First-principles data

formula & space group & case & functional & result \\
\hline
InGaZnO4 (indium gallium zinc oxide) & P2/m & N atom occupying an O lattice site paired with Ga on the Zn site (N_O–Ga_Zn), Ga and Zn ordered in rows, charge +1, spin 1/2, on the O site with 2 Ga and 2 Zn at a mean 2.03 Å, about Cs symmetry, nucleus: In with 6 O at 2.14 to 2.22 Å, 3.22 Å from the atom with the most spin & HSE06 & ¹¹⁵In nuclear quadrupole coupling constant 136 MHz; EFG asymmetry parameter η 0.45; Voronoi spin population of the atom -0.002 electrons; local s-channel spin population (PAW-sphere projection) -0.001 electrons; PAW-sphere p spin population of the atom -0.002 electrons \\
bixbyite In2O3 & Ia-3 & Cu atom occupying an In lattice site (Cu_In), charge -1, spin 1/2, on the In site with 6 O at a mean 2.19 Å, about C2 symmetry, nucleus: In with 6 O at 2.13 to 2.27 Å, 3.41 Å from the atom with the most spin, mean of 2 alike & r2SCAN on HSE06 geometries & ¹¹⁵In nuclear quadrupole coupling constant 146 MHz; Voronoi spin population of the atom 0.000 electrons \\